{"formula": "hexagonal Ti₃Fe₂Ga₃", "sg": "P6̄2m", "xc": "MACE-MPA-0 (machine-learned potential)", "remark": "without LO-TO splitting", "highest phonon wavenumber at q = 0 (without LO–TO splitting) [1/cm]": 225}
{"formula": "ScNbP2", "sg": "R-3m", "case": "on the lattice of ScZrP2", "xc": "MACE-MPA-0 (machine-learned potential)", "remark": "without LO-TO splitting", "highest phonon wavenumber at q = 0 (without LO–TO splitting) [1/cm]": 318}
{"formula": "tetragonal TaRhNiCu", "sg": "I4̄m2", "xc": "PBEsol", "remark": "without LO-TO splitting", "highest phonon wavenumber at q = 0 (without LO–TO splitting) [1/cm]": 234}
{"formula": "fluorite-type PtAl₂", "sg": "Fm3̄m", "case": "uniaxial strain ∥ [111]: +2.4%, transverse dimensions constant", "xc": "SevenNet-l3i5 (machine-learned potential)", "remark": "without LO-TO splitting", "highest phonon wavenumber at q = 0 (without LO–TO splitting) [1/cm]": 225}